Calculated properties

According to revPBE+D3(BJ), ordered Si0.5Ge0.5O2 (C222_1, No. 20) (remark: doubtful: it includes the strain energy of another functional's geometry) has an energy of mixing ΔE_mix (reference states: SiO2 and GeO2, both in space group P41212) of 10.97 meV atom⁻¹.